Calculated properties

- ScInTe3 [R3m], temperature: 300: r²SCAN+rVV10 lattice thermal conductivity in its best direction at 300 K by the Boltzmann equation in r2SCAN 5.57 W/(m K), mean lattice thermal conductivity with one isotope of each element at 300 K by the Boltzmann equation in r2SCAN 4.21 W/(m K), share of the heat-carrying phonons' scattering that is by four-phonon collisions at 300 K by the Boltzmann equation in r2SCAN 11.5 %, free path beyond which half of the heat is carried at 300 K by the Boltzmann equation in r2SCAN 39.1 nm, lattice thermal conductivity along a at 300 K by the Boltzmann equation in r2SCAN 5.57 W/(m K), lattice thermal conductivity along b at 300 K by the Boltzmann equation in r2SCAN 5.57 W/(m K)
- PrLuSe3 [Cmcm]: DFT (r2SCAN) lattice thermal conductivity in its best direction at 300 K by the Boltzmann equation in r2SCAN 2.94 W/(m K)